compound & symmetry & case & functional & remark & result \\
\hline
interstitial H in the near-interface region of the HfO$_{2}$/GaAs(110) system & - & 0.0 Å into the GaAs from interface 2, the lower (110) face of GaAs against HfO2, bonded to 1 H at charge +1, bonded to 1 Hf at charge -1 & DFT-r2SCAN & one site in one model; the defect moves or rebonds away from this site; the same calculation in HSE06 missed its lab check & +1/-1 trap level above the GaAs valence band edge 0.65 eV \\
Si(100)-(2×1) with two F atoms per dimer, one at each end & - & Si atom (in C2H8NSi; bonded to 2 H and N, and to F of the surface) of reacted SiH3(NMe2) (split into C2H8FNSi (with F from the slab, with no bond to the surface) and H (on Si)), coverage 0.85 per nm² & r2SCAN+rVV10 & other products may be lower & internuclear distance of the silicon-hydrogen bond 1.47 angstrom; internuclear distance of the silicon-nitrogen bond 1.69 angstrom; length of the Si-F bond to the substrate 1.63 angstrom; vertical distance above the highest heavy atom of the adsorbate-free surface 1.4 angstrom \\
PtAl2 & Fm-3m & fluorite-type structure, in uniaxial strain normal to (100), lateral lattice held & DFT-r2SCAN & - & ΔV/V$_{0}$ at 1.2% tensile strain 1.2 %; ΔV/V$_{0}$ at 3% tensile strain 3.0 %; ΔV/V$_{0}$ at 6% tensile strain 6.0 %; ΔV/V$_{0}$ at 9% tensile strain 9.0 %; ΔV/V$_{0}$ at 12% tensile strain 12.0 %; ΔV/V$_{0}$ at 15% tensile strain 15.0 % \\
tetragonal ruthenium dioxide & P4$_{2}$/mnm, No. 136 & rutile-type structure, in shear on (010) along [001], other stresses relaxed & DFT-r2SCAN & run without spin, though a magnetic state lies lower at the highest stress & strain normal to the shear plane at 21% shear strain 3.0 %; strain normal to the shear plane at 24.5% shear strain 3.9 % \\
slab model of the orthorhombic Pca21 Hf$_{0.5}$Zr$_{0.5}$O$_{2}$ (001) surface (free-standing, 6 cation layers) & - & polar axis c, Hf and Zr in alternate planes, 1×2 cell, with 2 × (OH⁻ added on the positive face and H⁺ added on the negative face), doped with 2 Sm for Hf and 1 O vacancy per 53 Å² cell, dopants in the outermost cation layer at the polarization's negative face & one-shot HSE06 on r2SCAN+rVV10 orbitals and geometries & the same calculation in r2SCAN+rVV10 missed its lab check; includes a lasting rearrangement of the host; the doped film is only metastable with the dopants in the middle; includes a rearrangement of a face with the dopants in the middle & dopant segregation energy referenced to the mid-film site, negative when segregation is favored -0.392 eV per Sm \\
bixbyite In2O3 & Ia-3 & Si on In's site next to interstitial O, charge +2, C1 symmetry, local vibrational mode: the 4th highest of 5, mostly of atoms other than the defect's O and Si & DFT-r2SCAN & its lab check passed, but had no case like this; may lie within the host's longitudinal optical band & Δω$_{harm}$ (²⁸Si→³⁰Si at defect Si) -1.7 1/cm \\
amorphous In-Ga-Zn oxide (In:Ga:Zn = 1:3:6) & - & O atom (bonded to 1 In and 3 Zn; 3.18 Å from the defect) at interstitial H (charge -1; as a hydroxyl; nearest metals Zn at 2.3 Å, Zn at 2.3 Å, Zn at 2.6 Å, Zn at 2.7 Å and In at 2.8 Å) & DFT-r2SCAN & such values missed their lab check; a learned potential made the glass; metals trap two of the electrons, and in HSE06 such forms are almost never as stable as charge +1 & ¹⁷O quadrupolar coupling constant C_Q 2.21 MHz; η$_{Q}$ 0.73 \\
the reaction Si3H8* → SiH3SiH2SiH2* + H* on Si-terminated tetragonal WSi2(112) precovered with 6.4 Br per nm² & - & 1.24 nm² cell & harmonic transition-state theory on optB88-vdW//rev-vdW-DF2 & the same calculation in rev-vdW-DF2 missed its lab check on clean surfaces' barriers; the surface itself rearranges; the layer has a lower arrangement that the search missed; the layer rearranges into a higher form than its reference, and a lower one may exist; the saddle is mainly another motion than the bond's breaking & decadic logarithm of the forward rate coefficient in s⁻¹ at 200 °C -3.2; decadic logarithm of the forward rate coefficient in s⁻¹ at 300 °C -0.7; decadic logarithm of the forward rate coefficient in s⁻¹ at 400 °C 1.1 \\
uncovered GaN(10$\bar{1}$0) & - & band of the skeletal bend at N bonded to two C and two Ga (mixed with the skeletal bend at Ga bonded to four N; rock of CH3 bonded to N; the higher in wavenumber of 2 such; one mode per cell) at the reacting site after the step Hf(NMe2)4 → Hf(NMe2)3* + NMe2*, 1.0 nm² cell & r2SCAN+rVV10 & the product may have lower forms & relative weight of the specified vibration in the band 43 % \\
OH-covered monoclinic HfO$_{2}$($\bar{1}$11) (2.3 terminal OH nm⁻², 2.3 bridging OH nm⁻²) & - & band of the Mo-O stretch of O bonded to Mo (the lower in wavenumber of 2 such; one mode per cell) at the reacting site after the step O-H* + MoOCl4 → O-MoOCl3* + HCl, 1.3 nm² cell & DFT-PBEsol & such values missed their lab check in r2SCAN+rVV10; other bonds also changed, which the equation doesn't show; the product may have lower forms & harmonic frequency 911 1/cm \\
O in-diffusion at the N-terminated ε-TaN(10$\bar{1}$1) surface & - & the most weakly bound atom of an adsorbed layer of 9.5 O atoms/nm² (8 per cell), with the others left on the surface, from its most stable site on the surface to that up to 2.15 Å deep & rev-vdW-DF2 + harmonic transition-state theory & not checked against measurements; the layer reconstructs the surface, and other reconstructions may be lower; metastable, as a structure with a displaced host atom lies lower; the highest saddle may be that of a move along the surface; the saddle leads to a state with a displaced host atom & log₁₀[k(200 °C)/s⁻¹] -10.0; log₁₀[k(300 °C)/s⁻¹] -5.9; log₁₀[k(400 °C)/s⁻¹] -3.1 \\
CFCCHC(CF$_{2}$)O adsorbed on Al/Cu-terminated θ-CuAl$_{2}$(101) & - & - & rev-vdW-DF2 & the surface itself rearranges & net Bader charge of the adsorbate -3.21 e; ΔWF on adsorption, 1.41 nm² per adsorbate 0.23 eV; highest-frequency harmonic mode of the adsorbate 3077 1/cm \\